monoclinic YTaSiGe [#7], (2+2) SL / PBEsol / volume per atom: 18.0 Å3/atom
FePtNi2 [P2/m] / SevenNet-0 (machine-learned potential) / volume per atom: 12.4 Å3/atom